DFT results

Calculations on Ti3CrFe4S8 [P-3m1] with LDA (remark: doubtful: it includes the strain energy of another functional's geometry) yield a TiFeS2–CrFeS2 mixing energy (P-3m1 endmembers as reference) of 0.828 meV/atom. Calculations on TiCr3Fe4S8 [P-3m1] with RPBE (remark: not the ground state; doubtful: it includes the strain energy of another functional's geometry) yield a TiFeS2–CrFeS2 mixing energy (P-3m1 endmembers as reference) of -0.615 meV/atom.